DFT results

monoclinic ZrO2, space group P21/c, doped with europium (6.25% of cation sites) and containing 1.56% compensating oxygen vacancies, stress-free, one quasi-random Zr30Eu2O63 cell by r²SCAN+rVV10 -> average AIM (Bader) charge of Eu 2.21 e, average AIM (Bader) charge of Zr 2.68 e, average AIM (Bader) charge of O -1.34 e